Computed values

Zn4AuZr5 (space group P4/mmm) by r2SCAN → average Zr Bader charge 1.17 e, average Au Bader charge -1.49 e, average Zn Bader charge -1.09 e
CuNi3 (space group P-6m2) by r2SCAN → average Ni Bader charge -0.01 e, average Cu Bader charge 0.03 e